DFT results

B20 manganese silicide in #198 / PBEsol+SOC / magnetic moment: 0.49 μ_B/atom; vs expt.: saturation moment per atom 0.2 μB (below Curie temperature)
MgMnCl6 in P312 / HSE06 / magnetic moment: 0.38 μ_B/atom
tetragonal Pd2CoIn in #123 / HSE06 / magnetic moment: 0.48 μ_B/atom
Co3Pt in I4/mmm, -4.5% uniaxial strain along [001] / BEEF-vdW / magnetic moment: 1.38 μ_B/atom